{"compound": "zinc-blende ZnSe", "space_group": "F-43m", "system": "Al on Zn's site, charge +1", "method": "r2SCAN meta-GGA", "remark": "such values missed their lab check, which had only other elements", "initial-state Se 3d core-level binding-energy shift relative to the perfect crystal, averaged over 4 atoms 2.4 Å from the defect center [eV]": 0.65, "initial-state Zn 2p core-level binding-energy shift relative to the perfect crystal, averaged over 11 atoms 4.0 Å from the defect center [eV]": 0.39}